DFT results

## Cs4IrS4 in C2/m, [100] axis strained uniaxially by +3%
r2SCAN+D3(BJ) results
remark: not the ground state
net moment: 0.33 μB per atom

## C14H14N4O6 in P-1, +2.4% uniaxial strain along [010]
HSE06+D3 results
calculated band gap: 3.54 eV

## F4Ir in Fdd2, at 7.5 GPa
SCAN results
remark: doubtful: the smearing may have much effect on the result
net moment: 0.20 μB per atom

## AlInN4Sc2 in P2/m
PBEsol results
mean electron mass: 0.49 electron masses

## Y3Pt2Ag3 in P-62m
SevenNet-0 (machine-learned potential) results
bulk modulus: 83 GPa

## PbS2Sn in Amm2, (001) plane strained biaxially by +1%
r2SCAN results
hole mass (harmonic mean over directions): 0.221 m_e

## AlGa5N7Y in R3m
HSE06 results
calculated smallest direct gap: 1.969 eV

## HfO9Sr3Ta2 in P-3m1
MACE-MPA-0 (machine-learned potential) results
volume: 13.6 Å³ per atom

## NbSe4W in Pm
LDA results
remark: doubtful: it includes the strain energy of another functional's geometry
energy of formation: -0.74 eV per atom

## Fe7Co3PdNi3 in P4mm, +3.6% shear strain between [001] and [100]
BEEF-vdW results
density of states within about 0.4 eV of the Fermi level: 0.905 states/eV per atom
spin polarisation near the Fermi level: -59.46 %
largest spin moment on one atom: 2.764 μB

## LaPt in P63/mmc
PET-OMat-S (machine-learned potential) results
energy of formation: -1.12 eV per atom
experiment: LaPt (Cmcm): formation enthalpy = -199 kJ/mol, or -1.03 eV/atom (298 K, high temperature calorimetry)

## GeMn2 in P63/mmc, ferromagnetic
PBEsol results
lattice constant a: 4.110 Å
lattice constant c: 4.976 Å
density: 8.328 g/cm³
mean distance to the nearest neighbour: 2.411 Å

## CdIn5La in P4/mmm
HSE06 results
Poisson's ratio (Hill average): 0.318
longitudinal speed of sound in a polycrystal: 3.206 km/s
transverse speed of sound in a polycrystal: 1.657 km/s
elastic Debye temperature: 183.4 K

## SSb in P-3m1
rev-vdW-DF2 results
calculated band gap: 0.00 eV

## Ir4Mg3Nb in Cmmm
HISS results
remark: doubtful: it includes the strain energy of another functional's geometry
energy relative to the P4/mmm order: 18.06 meV/atom

## HfSSe in C2/m, at 3 GPa
HSE06+D3(BJ) results
calculated smallest direct gap: 1.198 eV

## AlNp2Rh2 in P4/mbm
PBEsol results
transverse speed of sound in a polycrystal: 1.549 km/s
elastic Debye temperature: 196.2 K

## TiAl3-type InPd3 in I4/mmm, [100] axis strained uniaxially by +1.5%
AM05 results
density of states within about 0.2 eV of the Fermi level: 0.404 states/eV per atom
mean Fermi velocity: 6.419 10⁵ m/s

## AsLa4SnTe2 in P2/m
r2SCAN+SOC results
calculated band gap: 0.00 eV

## LiNaO6Ta2 in R3, R3 site ordering, fraction of unlike pairs = 50%
r2SCAN+D3(BJ) results
energy relative to the R3 order with 100% unlike pairs: 156.7 meV/atom

## NbO11PbTaV2 in R3m, (0001) plane strained biaxially by -1%
PBEsol results
mean electron mass: 0.86 electron masses

## CrNi9Sc2 in P4/mmm, [001] axis strained uniaxially by +1.5%
PBEsol results
volume: 11.7 Å³ per atom

## Hf2S8SnZr in P-1, chemically ordered, P-1
N12 results
remark: doubtful: it includes the strain energy of another functional's geometry
energy of formation: -1.15 eV per atom

## BaSeP2O8 in C2/m
r2SCANh results
calculated band gap: 4.26 eV

## Y3Au2Pd3 in P-62m
SG4 results
volume: 20.4 Å³ per atom

## γ′-AlNi3, [111] axis strained uniaxially by -0.8%
HSE06 results
calculated band gap: 0.00 eV
experiment: unstrained AlNi3 (Cu3Au type, Pm-3m): band gap = 0 eV (a metal, no gap)

## TaSn3S8 in P-3m1, -0.5% biaxial strain in the (0001) plane
r2SCAN+D3(BJ) results
strain normal to the (0001) plane: 0.285 %

## Mn3Co4Si in P4/mmm
SOGGA results
net moment: 1.62 μB per atom

## MoTe8TiW2 in P3m1, [1-100] axis strained uniaxially by +1.6%
r2SCAN+rVV10 results
calculated band gap: 0.00 eV

## BaSb2Tl4 in C2/m
r2SCAN results
remark: doubtful: it includes the strain energy of another functional's geometry
energy of formation: -0.30 eV per atom

## As2Hg in Pna21, with the lattice vectors of ZnAs2
HSE06 results
remark: doubtful
hole mass (harmonic mean over directions): 0.333 m_e

## Cd3ZnS4 in R-3m
B1WC results
calculated band gap: 1.03 eV